With DFT (PBE), we obtain for FePb₂TaSe₆ (Fm3̄m, no. 225) a magnetic moment of 0.41 μB/atom.
With LAK, we obtain for MnVSb₂ (P3̄m1, no. 164) a magnetic moment of 1.26 μB/atom.
With DFT (PBE), we obtain for ScMn₆Sn₆ (P6/mmm, no. 191) a magnetic moment of 0.98 μB/atom.
Calculations on CoWO₃F (P2₁/c, no. 14) with PBE+U yield a magnetic moment of 0.00 μB/atom.
Calculations on Y₂Mn₂S₇ (Fd3̄m, no. 227) with DFT (r2SCAN) yield a magnetic moment of 0.55 μB/atom.
With vdW-DF, we obtain for ZrVS₄ (P6̄m2, no. 187) (remark: doubtful) a magnetic moment of 0.16 μB/atom.
With DFT (PBE), we obtain for Li7VAs4 (C2/c) a magnetic moment of 0.00 μB/atom.
Calculations on LiFeNbO₄ (Imma, no. 74) with revPBE yield a magnetic moment of 0.57 μB/atom.
Calculations on rutile VO2 (P42/mnm) (+1% uniaxial strain along [100]) with DFT (PBEsol) yield a magnetic moment of 0.33 μB/atom.
Calculations on L12 Pt3Mn (Pm-3m) (on the lattice of Pt3Zn) with MS2 yield a magnetic moment of 1.09 μB/atom. Experimentally, unstrained Pt3Mn (Cu3Au type, Pm-3m) has a saturation moment per atom of 1.03 μB (77 K).
Calculations on RhCo₄Ni (P3m1, no. 156) (under uniaxial strain of +1.5% in the [11̄00] direction) with DFT (PBEsol) yield a magnetic moment of 1.29 μB/atom.
With DFT (r2SCAN), we obtain for NbCrN₂ (P6̄m2, no. 187) a magnetic moment of 0.23 μB/atom.
Calculations on Ba₄Co₃F₁₄ (P6̄2m, no. 189) with PBE+U yield a magnetic moment of 0.14 μB/atom.
Calculations on BaSr₂Mn₂O₆ (I4/mmm, no. 139) with PBE+U yield a magnetic moment of 0.73 μB/atom.
With DFT-LDA, we obtain for Ni₂Cu₂N (P4/mmm, no. 123) a magnetic moment of 0.02 μB/atom.
With rev-vdW-DF2, we obtain for Pb2RuTaO6 (Pmm2) a magnetic moment of 0.09 μB/atom.